Simulation summary

We ran r2SCAN on CoSnSi (space group F-43m) and found that its bulk elastic modulus is 139 GPa.
We ran DD-r2SCANH with spin-orbit coupling on Cu2GaBSe4 (space group I-4) and found that its calculated VBM–CBM gap is 2.0 eV.
We ran r2SCAN on Mg3PtCu2 (space group P-3m1) and found that its G-modulus is 37 GPa and its elastic modulus is 97 GPa.
We ran r2SCAN with independent particles and HSE06's gap, where absorption reaches 1 per μm on spinel ZnIn2O4 (remark: 0.48 eV above the gap) and found that its absorption onset (α = 1 μm⁻¹) is 3.46 eV.